Computed values

* (110)-oriented CsCl-type TlLa surface (Pm-3m), slab thickness = 11.1 Å: r2SCAN+SOC E_vac − E_F 2.93 eV
* NiRu2Mo, (100)-oriented film, ~8 Å thick ({11-20} of the parent hexagonal lattice), outermost Ni replaced by Pt: hybrid DFT (HSE06) E_vac − E_F 4.58 eV